DFT results

At the PBE level, tetragonal Bi1 Sb1 Se4 Sn1 (I-4m2, #119) shows a ρ of 6.243 g/cm3, an average nearest-neighbor distance of 2.903 Å, a length of lattice vector a of 5.903 Å, a c-axis length of 11.69 Å and a mean first-shell distance ⟨R⟩ for the Se site of 2.946 Å. According to PBEsol, tetragonal Ge1 Si14 Sn1 (P-42m, #111) (remark: doubtful: the gap is so narrow that the bands may be inverted) has a directional harmonic mean hole mass ⟨1/mh*⟩⁻¹ of 0.229 m₀.